Crystal  Symmetry  System  experiment  Theory  Result
Ir₈AgAu  P2/m  -  -  DFT (r2SCAN)  density of states within about 0.2 eV of the Fermi level 0.885 states/eV per atom; shear modulus (Hill average) 134.7 GPa; Young's modulus (Hill average) 351.1 GPa; Poisson's ratio (Hill average) 0.303; longitudinal speed of sound in a polycrystal 4.794 km/s; transverse speed of sound in a polycrystal 2.548 km/s
Nb2V3Fe  R-3m  -  -  DFT (r2SCAN)  density of states within about 0.2 eV of the Fermi level 0.832 states/eV per atom
HfSnPtTe6  P3m1  -  -  rev-vdW-DF2  density of states within about 0.2 eV of the Fermi level 0.427 states/eV per atom
LaCoZn₃  Pm3̄m  at 10 GPa  -  SCAN  density of states within about 0.2 eV of the Fermi level 0.574 states/eV per atom; largest spin moment on one atom 0.781 μB
W₆TeS₃  Amm2  -  -  GFN1-xTB (tight binding)  density of states within about 0.2 eV of the Fermi level 0.604 states/eV per atom
FeCo₅Li₂  I4/mmm  -2.4% [100] uniaxial strain, lateral dimensions fixed  -  DFT (r2SCAN)  density of states within about 0.2 eV of the Fermi level 0.737 states/eV per atom; spin polarisation near the Fermi level -68.79 %; largest spin moment on one atom 2.728 μB
fcc nickel  -  -  ordered moment 0.6 μB (fcc, for Ni, 0 K, neutron diffraction)  DFT (r2SCAN)  density of states within about 0.2 eV of the Fermi level 1.409 states/eV per atom; mean Fermi velocity 3.238 10⁵ m/s; spin polarisation near the Fermi level -80.52 %; largest spin moment on one atom 0.757 μB
TiMoReSe₆  Cm  (010) biaxial strain, ε = -2.4%  -  SCAN  density of states within about 0.2 eV of the Fermi level 0.224 states/eV per atom